{"formula": "NbSn2S6", "sg": "P-3m1", "case": "on the lattice of VSn2S6", "xc": "DFT (LDA)", "density of states within about 0.2 eV of the Fermi level [states/eV per atom]": 0.261}
{"formula": "MoGeSi", "sg": "#107", "case": "(001)-plane biaxial strain: +2%", "xc": "LDA (VWN)", "remark": "doubtful", "density of states within about 0.2 eV of the Fermi level [states/eV per atom]": 0.119}
{"formula": "Au₂Si", "sg": "#194", "xc": "optB88-vdW", "density of states within about 0.2 eV of the Fermi level [states/eV per atom]": 0.273}
{"formula": "TiSnS₂Se₂", "sg": "#156", "xc": "rev-vdW-DF2", "density of states within about 0.2 eV of the Fermi level [states/eV per atom]": 0.119}
{"formula": "GeC", "sg": "#194", "xc": "GFN1-xTB (tight binding)", "density of states within about 0.2 eV of the Fermi level [states/eV per atom]": 0.304, "mean Fermi velocity [10⁵ m/s]": 4.863}
{"formula": "InAlPSb", "sg": "#156", "case": "(11-20)-plane biaxial strain: -3%", "xc": "DFT (LDA)", "density of states within about 0.2 eV of the Fermi level [states/eV per atom]": 0.102}
{"formula": "ordered W₀.₅Mo₀.₅N", "sg": "#156", "xc": "DFT-PBE", "density of states within about 0.2 eV of the Fermi level [states/eV per atom]": 0.669}
{"formula": "PtNiSi₂", "sg": "#31", "case": "+1.5% [010] uniaxial strain", "xc": "DFT-PBE", "density of states within about 0.2 eV of the Fermi level [states/eV per atom]": 0.275, "energy relative to the unstrained cell [meV/atom]": 1.580, "uniaxial stress, positive in tension [GPa]": 2.607}
{"formula": "rutile NbO₂", "sg": "#136", "xc": "DFT-r2SCAN", "density of states within about 0.2 eV of the Fermi level [states/eV per atom]": 0.465, "shear modulus (Hill average) [GPa]": 103.6, "Young's modulus (Hill average) [GPa]": 274.2, "elastic constant C11 [GPa]": 354.0, "elastic constant C12 [GPa]": 262.3, "elastic constant C13 [GPa]": 185.5, "experimental value": "NbO2 (tetragonal, I41/a): shear modulus 97.19 GPa (296 K, Hill average from single-crystal constants, ultrasonic pulse)"}
{"formula": "Zr₂VRu₃Si₃", "sg": "#38", "xc": "optB88-vdW", "density of states within about 0.2 eV of the Fermi level [states/eV per atom]": 0.641, "spin polarisation near the Fermi level [%]": 9.79, "largest spin moment on one atom [μB]": 0.744}
{"formula": "CaSrRu2O6", "sg": "Fm-3m", "xc": "DFT-PBEsol", "density of states within about 0.2 eV of the Fermi level [states/eV per atom]": 0.499, "spin polarisation near the Fermi level [%]": 8.76, "largest spin moment on one atom [μB]": 1.119}
{"formula": "rock-salt TiN", "sg": "Fm-3m", "case": "-1% biaxial strain in the (110) plane", "xc": "DFT-r2SCAN", "density of states within about 0.2 eV of the Fermi level [states/eV per atom]": 0.389, "mean Fermi velocity [10⁵ m/s]": 7.549}